DFT results

m-hafnium oxide, Pd interstitial (Pd_i) by DD-RSH-CAM (remark: a lower state may be missing; this method missed its lab check on levels) → ZPL energy for hole capture by the +1 charge state 3.53 eV, Franck–Condon shift for hole capture at charge +1 1.50 eV, average phonon energy for hole capture in charge state +1 60 meV, lower bound on the Huang–Rhys factor S for hole capture in charge state +1 25.0, classical hole capture barrier from the configuration coordinate diagram (initial charge +1) 0.69 eV, PL peak position for radiative hole capture by the +1 charge state 2.03 eV
HfSiO4 (I41/amd), vacancy of O next to a vacancy of O, charge -1, spin 1/2, about C1 symmetry, nucleus: Hf with 6 O at 2.13 to 2.58 Å, with the most spin by HSE06 (remark: hardly checked against measurements for such a metal; this charge is never the stable one; the orbital term is left out, and may be large; the isotropic part lacks core polarization) → ¹⁷⁷Hf HFC principal value Aii (lowest in magnitude) -23.2 MHz, intermediate-magnitude principal value of the ¹⁷⁷Hf hyperfine tensor -25.2 MHz, ¹⁷⁷Hf principal hyperfine coupling constant (largest in magnitude) -46.8 MHz
gaseous Nb(vinyl)Cl4, name: tetrachloro(vinyl)niobium by ωB97M-V//ωB97X-D3(BJ) (remark: not checked against measurements) → vertical ionization potential 10.18 eV, adiabatic ionisation potential (AIP) for forming the rearranged cation 8.37 eV, vertical first electron affinity 2.58 eV, adiabatic electron affinity Eea 3.01 eV, vertical photodetachment energy of the anion 3.25 eV
NaTaO3 (perovskite), (001) film at -3% biaxial strain, space group Pna21, pseudocubic axes a ≤ b by PBEsol (remark: the same calculation in r2SCAN+rVV10 missed its lab check; the cell is polar, so this may be a frozen ferroelectric's response; r2SCAN+rVV10 missed a lab check of how strain shifts anatase's soft mode; the soft mode is very sensitive to the pseudopotentials) → wavenumber of the soft transverse optical phonon polarised along a 102 cm-1, soft-mode frequency along the b axis 102 cm-1, frequency of the c-polarised soft phonon 74 cm-1, fractional soft-mode contribution to ε_ion along a 0.26, proportion of the ionic dielectric response along b arising from the soft phonon 0.26, relative weight of the soft mode in the phonon part of the permittivity (E ∥ c) 0.24
2H-aluminum nitride, C interstitial (C_i), charge state -2, free-carrier scattering neglected, defect concentration 1 × 10²⁰ cm⁻³ by HSE06 (partly with r²SCAN force constants) + T-matrix and Boltzmann transport (remark: the same calculation in r2SCAN missed its lab check on dopants that give free carriers; the defect's scattering is probably a little low; from a small supercell, whose images affect the defect strongly) → average inverse phonon lifetime due to defects at 2 THz 1.6 ns⁻¹, average inverse phonon lifetime due to defects at 3 THz 9.7 ns⁻¹, average inverse phonon lifetime due to defects at 4 THz 40 ns⁻¹, average inverse phonon lifetime due to defects at 6 THz 210 ns⁻¹, average inverse phonon lifetime due to defects at 8 THz 150 ns⁻¹, average inverse phonon lifetime due to defects at 12 THz 140 ns⁻¹
Mo(NtBu)2(NMe2)2 adsorbed on α-cristobalite SiO2(101) with 4.9 single silanols per nm², coverage 0.61 per nm², intact by HSE06-D3//r²SCAN+rVV10 (remark: the same calculation in r2SCAN+rVV10 missed its lab check) → adsorption energy, negative when adsorption is favourable -1.25 eV
aqueous binding of C4H4O6²⁻ to [Cd(H2O)7]²⁺ yielding [Cd(C4H4O6)(H2O)5] + 2 H2O, ligand, in any protonation state: L-tartrate by PBE0-D3(BJ)/SMD//B3LYP-D4 with no outer waters (remark: the same calculation in ωB97M-V/SMD missed its lab check; the method's mean absolute error on like measurements is 8.8 log units) → log10 of the stability constant at 25 °C 7.1
the first transition state in the aqueous cleavage of the Si-N bond of Si(NH2)2F-NHSiH3 (a cluster model of silicon nitride) by H3PO4, 6 further explicit waters, etchant at 1 mol/L, associative path; at this point: Si-O forms by ωB97M-V/SMD//B3LYP-D4 → bond order (Wiberg) of the Si–N linkage to the departing fragment 0.83, q_IAO(central Si) 1.89 e, q_IAO(leaving N) -1.20 e, Wiberg index for the partially formed Si-O bond 0.05
Ru(0001), with a quarter layer of O in hcp hollows (2×2), surface Ru atom (bonded to H and 9 Ru; 1.2 Å below the adsorbate-free surface's top heavy atom; one of 2 alike) beside reacted AsH3 (split into As (on Ru) and 3 × H (on Ru)), coverage 0.99 per nm² by PBEsol ΔSCF on r²SCAN+rVV10 geometries (remark: its lab check passed, but had no case like this; other products may be lower) → Fermi-referenced Ru 3d5/2 XPS binding energy calibrated to a single measured peak 279.55 eV, Ru 3d5/2 binding energy shift relative to the substrate peak -0.44 eV
vertical heterostructure of anti-aligned WSe2 (bottom, AbA) and MoSe2 (top, BaB) monolayers, stacking listed bottom to top, anions in uppercase, layers strained to a common in-plane lattice constant by r²SCAN+rVV10 (remark: not checked against measurements) → interlayer gap Δz between the interfacial atomic planes 3.262 Å, potential step (top vacuum minus bottom vacuum) -34.9 mV, rigid-layer shear mode frequency 16.0 cm-1, out-of-plane rigid-layer mode frequency 28.0 cm-1, net number of electrons transferred per unit area from the lower layer to the upper layer 1.03 ×10¹² cm⁻²
a rearranged form of amorphous Si3N4 with NH2 and NH, after adsorbing 5.2 HF per nm², 1.16 nm² cell by r²SCAN+rVV10 (remark: a rebuilt layer, which a real surface needn't reach; one patch of a glass that a learned potential made) → mean Bader charge of lifted surface N bonded to 2 H from the added atoms, before modification -2.19 e, mean Bader charge on the modified surface, lifted N bonded to 2 added H -1.35 e, N–Si bond length before modification, averaged over the intact back bonds of raised surface N bonded to 2 added H 1.728 Å, avg. N–Si backbond length, post-modification (intact bonds only, raised surface N with 2 added H attached) 1.700 Å
an isolated pair of neutral Br and Tc atoms, lowest electronic state found, relative to the separate atoms by scalar-relativistic CCSD(T) (remark: not checked against measurements) → pair interaction energy at an interatomic distance of 0.45 Å 3183.2 eV, pair interaction energy at an interatomic distance of 0.5 Å 2271.5 eV, pair interaction energy at an interatomic distance of 0.6 Å 1219.7 eV, pair interaction energy at an interatomic distance of 0.7 Å 716.6 eV, pair interaction energy at an interatomic distance of 0.8 Å 446.4 eV, pair interaction energy at an interatomic distance of 0.9 Å 284.5 eV
transition state for diffusion of O into the Si-terminated tetragonal MoSi2(112) surface, 1.2 × 10¹⁴ O atoms/cm², between the preferred subsurface site in the top 2.15 Å and the preferred site 2.15–4.3 Å deep by rev-vdW-DF2 → maximum host-atom displacement Δr_max 0.60 Å, host-lattice distortion energy E_dist 1.46 eV
pristine Cu(111), surface Cu atom (bonded to H and 9 Cu, and to Al of the adsorbate; 0.1 Å above the adsorbate-free surface's top heavy atom; one of 2 alike) beside reacted AlH3(NMe3) (split into C3H11AlN (on Cu) and H (on Cu)), adsorbed at a surface density of 1.14 × 10¹⁴ per cm² by r²SCAN ΔSCF on r²SCAN+rVV10 geometries (remark: its lab check passed, but had no case like this; other products may be lower) → Fermi-referenced Cu 2p3/2 XPS binding energy calibrated to a single measured peak 933.12 eV, Cu 2p3/2 binding energy shift relative to the substrate peak 0.31 eV, initial-state Cu 2p3/2 chemical shift referenced to the substrate signal 0.45 eV, screening component of the substrate-referenced copper 2p3/2 binding-energy shift -0.14 eV
Gd in place of Zr at the 180° domain wall on (100) in polar orthorhombic (Pca21) ZrO2, with the tetragonal pattern reversed and the polar layers in register, charge -1, defect at (0, 0, 0) of the non-polar parent's cell, one defect per 51 Å² of wall, wall moving with oxygen crossing the cation plane by LDA on r²SCAN+rVV10 geometries (remark: not checked against measurements) → domain-wall propagation barrier in the absence of the defect, at equal wall area 0.103 eV
dissociation step *MoO(CH2CHCHCH2) → *MoO + *CH2CHCHCH2 on the (110) facet of Mo by harmonic transition-state theory on RPBE//rev-vdW-DF2 (remark: close to its periodic image, so may depend on the cell's size) → log10(kf/s⁻¹) at 200 °C 4.3, log10(kf/s⁻¹) at 300 °C 5.9, log10(kf/s⁻¹) at 400 °C 7.1
perovskite SrHfO3 with 2 Al for Hf and 1 O vacancy in 8 formula units, lowest arrangement found, stress-free, space group Amm2, pseudocubic axes a ≤ b ≤ c by r²SCAN+rVV10 (remark: not checked against measurements) → unit cell parameter a 3.999 Å, b-axis lattice constant 3.999 Å, c lattice parameter 4.029 Å, V/Z 64.45 Å3, avg. ∠M–X–M (X = anion linking MX₆ octahedra) 160.3 °, maximum deviation of the cell angles from 90° 0.1 °
a Ga dangling bond (backed by three N) near the interface of Al2SiO5 on GaN(0001), 0.9 Å into the GaN from interface 1, the Ga face, (0001), of GaN against Al2SiO5, total charge 0, reaction: Ga• + HF → Ga-F + H by r²SCAN (remark: one path at one site in one model; the start is hardly a minimum; not checked against measurements) → forward reaction barrier 0.03 eV, energy of reaction (final minus initial state) -0.64 eV
adsorbate-free cubic-phase TaN(100) with structural distortion, Cl atom (bonded to Ta of the surface) of reacted SiMe3Cl (split into C3H9Si (on Ta) and Cl (on Ta)), adsorbed at a surface density of 0.65 × 10¹⁴ per cm² by RPBE ΔSCF on r²SCAN+rVV10 geometries (remark: its lab check passed, but had no case like this; the thin slab distorts; the surface is metastable, as it has a lower form; the slab is probably too thin, so it may be 0.4 eV off; other products may be lower) → Fermi-referenced Cl 2p3/2 XPS binding energy calibrated to a single measured peak 198.47 eV
InGaZnO4 (P2/m), interstitial N, Ga and Zn ordered in rows, charge +1, spin 1, about Cs symmetry, nucleus: In with 5 O at 2.09 to 2.26 Å and 1 N at 2.26 Å, 2.26 Å from the atom with the most spin, mean of 2 alike by PBEsol on HSE06 geometries (remark: this charge is never the stable one; the isotropic part lacks core polarization) → Fermi contact hyperfine parameter a of ¹¹⁵In 110 MHz, ¹¹⁵In anisotropic HF coupling A_aniso (A∥ = A_iso + 2A_aniso) 12.7 MHz
pristine C54 TiSi2(001), F atom (in F3S; bonded to S; F-S 1.59 Å; one of 2 alike) of reacted SF6 (split into F3S (on Si) and 3 × F (on Ti)), adsorbed at a surface density of 0.64 × 10¹⁴ per cm² by RPBE ΔSCF on r²SCAN+rVV10 geometries (remark: its lab check passed, but had no case like this; the thin slab distorts; the surface is metastable, as it has a lower form; other products may be lower) → Fermi-referenced F 1s XPS binding energy calibrated to a single measured peak 686.24 eV
bimolecular gas-phase O-transfer step from MoO2I2 + CO to MoOI2 + CO2 by ωB97M-V//ωB97X-D3(BJ) (remark: this method missed its lab check on transition metals' reaction enthalpies) → reaction enthalpy ΔHr (298 K) 20.2 kJ/mol, ΔrG(100 °C, 1 bar) 15.2 kJ/mol, ΔrG(200 °C, 1 bar) 14.2 kJ/mol, ΔrG(300 °C, 1 bar) 13.5 kJ/mol, ΔrG(400 °C, 1 bar) 12.8 kJ/mol
an isolated pair of neutral N and As atoms, lowest electronic state found, relative to the separate atoms by scalar-relativistic ωB97M-V (remark: not checked against measurements) → pair interaction energy at an interatomic distance of 0.4 Å 921.0 eV, pair interaction energy at an interatomic distance of 0.45 Å 655.3 eV, pair interaction energy at an interatomic distance of 0.5 Å 477.6 eV, pair interaction energy at an interatomic distance of 0.6 Å 269.8 eV, pair interaction energy at an interatomic distance of 0.7 Å 162.6 eV, pair interaction energy at an interatomic distance of 0.8 Å 99.52 eV
aqueous conversion of [Zn(SO4)2(H2O)4]²⁻ (octahedral, singlet, ligand bound by 2 sulfuryl O) to [Zn(SO4)2(H2O)3]²⁻ (square pyramidal, singlet, ligand bound by 2 sulfuryl O), balanced by liquid water; ligand, in any protonation state: sulfate by r²SCAN-D4/SMD//B3LYP-D4 with no outer waters (remark: not checked against measurements) → ΔG⦵ at 25 °C 6.2 kJ/mol
substrate-free 1L h-BN with one adsorbed Ti atom by dielectric-dependent range-separated hybrid r²SCAN (remark: the electrons may not be bound; such values missed their lab check) → (0/−1) defect level above the top of the valence band 7.30 eV, (0/-1) charge transition level relative to the vacuum level -0.55 eV
β-ZrF4 (-111) facet, ligand transfer F* + BCl3 → Cl* + BFCl2, which hands Cl to a top Zr atom (originally bonded to 6 F), 1.80 nm² slab cell by transition-state theory on RPBE//r²SCAN+rVV10 (remark: r2SCAN+rVV10 missed its lab check on barriers) → log10 of the pseudo-first-order rate constant in s⁻¹ per free site, from the gas at 1 Torr and 150 °C -8.6, log10 of the pseudo-first-order rate constant in s⁻¹ per free site, from the gas at 1 Torr and 250 °C -6.7, log10 of the pseudo-first-order rate constant in s⁻¹ per free site, from the gas at 1 Torr and 350 °C -5.4
reaction Me-amd* → CH3NC(CH3)NCH2* + H* on Rh(111), Me-amd: N,N'-dimethylacetamidinate by rev-vdW-DF2 (remark: this method missed its lab check) → Ea from the adsorbed reactant 0.46 eV
free-standing (100) slab of cubic (Fm-3m) ZrO2 with 8 cation layers, bare surfaces, constrained to its original symmetry by LDA on r²SCAN+rVV10 geometries (remark: not checked against measurements) → ΔE_bulk of the parent phase relative to the m-phase (P21/c) 94.9 meV per cation
gaseous YOBr⁺, doublet, cation of: bromooxoyttrium by ωB97X-D3(BJ) → harm. freq. (mode 1/3, ascending) 84 cm-1, harm. freq. (mode 2/3, ascending) 329 cm-1, harm. freq. (mode 3/3, ascending) 633 cm-1
Ni2 P4 Sr1 (Fddd), relaxed using the r2SCAN functional, a the shortest axis and c the longest by PBEsol + Boltzmann transport with a constant relaxation time (remark: the same calculation in r2SCAN missed its lab check on Hall coefficients for a constant mean free path) → low-field ordinary Hall constant at 295 K for a field applied along the a direction (positive if hole-like) 1.22 ×10⁻¹⁰ m³/C, initial slope dρ_H/dB of the ordinary Hall resistivity for B ∥ b at 295 K (negative if electron-like) -4.19 ×10⁻¹⁰ m³/C, ordinary Hall resistivity per unit field ρH/B at 295 K for weak B along c (negative for electron-like conduction) 3.79 ×10⁻¹⁰ m³/C, ordinary ⟨RH⟩ (295 K, B → 0, orientation average) 0.271 ×10⁻¹⁰ m³/C
gaseous PFCl, name: chlorofluorophosphorus by PBE0-D3(BJ)//ωB97X-D3(BJ) (remark: not checked against measurements) → vertical ionization potential 9.05 eV, IP_ad 8.83 eV, vertical first electron affinity 0.85 eV, adiabatic electron affinity Eea 1.08 eV, vertical photodetachment energy of the anion 1.31 eV
Hf5Ir3 (P63/mcm), r2SCAN structure by PBEsol → (ρ₀λ)_a, constant mean free path 27.3 ×10⁻¹⁶ Ω m², ρλ along the c axis at constant λ 11.9 ×10⁻¹⁶ Ω m², resistivity-mean free path product ρλ in the constant-λ approximation (from the orientationally averaged conductivity) 19.1 ×10⁻¹⁶ Ω m²